Computed values

## Zr12InAl3 (P4/mmm)
PBEsol results
density of states within about 0.4 eV of the Fermi level: 0.887 states/eV per atom

## AgCu2I4 (P-42m), neutral Cu vacancy, 28-atom cell
vdW-DF results
density of states within about 0.4 eV of the Fermi level: 0.909 states/eV per atom

## La2Pt2Ge3 (P2_1/m), potassium dopant on a lanthanum site (9-fold site), on 1 of 8 sublattice sites
r2SCAN+SOC results
density of states within about 0.4 eV of the Fermi level: 0.376 states/eV per atom

## LaAl (Cmcm), cadmium dopant on an aluminum site (4-fold site), 6.25% Cd-doped
PBEsol results
density of states within about 0.4 eV of the Fermi level: 0.702 states/eV per atom